Calculated properties

Formula; Symmetry; Case; Method; Remark; Result
Ca4La2As3O2; I4/mmm; neutral H at an interstitial site, 44-atom cell; optB86b-vdW; doubtful; N(E) within ~0.4 eV of EF 0.222 states/eV per atom
TiRh4Zn2Al; P4/mmm; neutral antisite Al on the Rh sublattice, 32-atom cell; v2-sregTM; -; N(E) within ~0.4 eV of EF 0.289 states/eV per atom
Si8C2SnGe5; Fmm2; -; PBEsol; -; "N(E) within ~0.4 eV of EF 0.168 states/eV per atom; ΔH_mix relative to Si4CGe3 (P-4m2) and Si4CSn3 (P-4m2) 14.16 meV/atom"
LiPdH; P4/mmm; neutral O at an interstitial site, 48-atom cell; PBEsol; -; N(E) within ~0.4 eV of EF 0.145 states/eV per atom
PtCoO2; R-3m; Re substituting for Pt, 1 in 7; r2SCAN; -; "N(E) within ~0.4 eV of EF 0.240 states/eV per atom; DOS spin polarization near EF -6.60 %; net magnetic moment of the simulation cell (spin only) 2.26 μ_B"
Lu5Sn3; P6_3/mcm; Ti substituting for Lu (8-fold site), 10% Ti; LDA; -; N(E) within ~0.4 eV of EF 0.712 states/eV per atom
HfGe; Fm-3m; neutral O at an interstitial site, 32-atom cell; LAK; -; N(E) within ~0.4 eV of EF 0.224 states/eV per atom
TiNb4TaC6; P1; neutral vacancy on the C sublattice (next to 4 Nb and 2 Ti), 36-atom cell; HSE06; -; N(E) within ~0.4 eV of EF 0.269 states/eV per atom
CaIn2SnTe4; P2/m; -; BEEF-vdW; -; N(E) within ~0.4 eV of EF 0.486 states/eV per atom
β-Ti3Au; -; Sc substituting for Au, 1 in 8; r2SCAN; -; N(E) within ~0.4 eV of EF 1.128 states/eV per atom
ordered Zr0.5Ti0.5Pd7; P4/mmm; -; PBEsol; -; N(E) within ~0.4 eV of EF 0.973 states/eV per atom
cubic BaMoO3; -; -; HISS; -; N(E) within ~0.4 eV of EF 0.312 states/eV per atom
WC-type ZrTe; -; Ca substituting for Zr, 1 in 18; BLYP; -; N(E) within ~0.4 eV of EF 0.505 states/eV per atom
Mg14GaSn; P-6m2; neutral vacancy on the Mg sublattice (next to 12 Mg), 32-atom cell; HSE06; -; N(E) within ~0.4 eV of EF 0.375 states/eV per atom
Cu2ZrTe3; C2/m; -; vdW-DF-C09; -; N(E) within ~0.4 eV of EF 0.125 states/eV per atom
Ti4N3; Cmmm; Mo substituting for Ti (5-fold site), 1 in 16; HISS; -; N(E) within ~0.4 eV of EF 0.331 states/eV per atom
La3Cu2Zn7; C2/m; -; r2SCAN; -; N(E) within ~0.4 eV of EF 0.563 states/eV per atom
Zr3TaPt2Ge4; Cm; -; r2SCAN; -; "N(E) within ~0.4 eV of EF 0.466 states/eV per atom; modulus of rigidity (Hill average) 53.67 GPa; Young's modulus (Voigt–Reuss–Hill average) 145.2 GPa; VRH Poisson's ratio 0.353; longitudinal wave velocity of the polycrystalline aggregate 4.699 km/s; shear sound speed (polycrystalline) 2.240 km/s"
Pd4Cd4Ag; Imm2; -; PBEsol; -; "N(E) within ~0.4 eV of EF 0.297 states/eV per atom; ΔH_mix relative to Pd4Ag5 (I4/mmm) and Pd4Cd5 (I4/mmm) -29.99 meV/atom"
Sc5RhPd4; P4/mmm; neutral vacancy on the Pd sublattice (8-fold site), 40-atom cell; r2SCAN; -; N(E) within ~0.4 eV of EF 0.652 states/eV per atom
MoFe4Pt; F-43m; neutral antisite Fe on the Pt sublattice, 24-atom cell; rMS-RPBEl; doubtful; "N(E) within ~0.4 eV of EF 0.808 states/eV per atom; DOS spin polarization near EF -18.39 %; net magnetic moment of the simulation cell (spin only) 31.38 μ_B; highest spin magnetic moment among all atomic sites 2.957 μ_B"
A15 Ti3Ir; -; -; r2SCAN; -; N(E) within ~0.4 eV of EF 1.234 states/eV per atom
L10 NbIr; -; Ca substituting for Ir, 1 in 16; mBEEF; -; N(E) within ~0.4 eV of EF 0.733 states/eV per atom
L12 FePd3; -; Zr substituting for Pd, 1 in 24; PBEsol; -; "N(E) within ~0.4 eV of EF 0.975 states/eV per atom; DOS spin polarization near EF -54.34 %; net magnetic moment of the simulation cell (spin only) 31.28 μ_B; highest spin magnetic moment among all atomic sites 3.290 μ_B"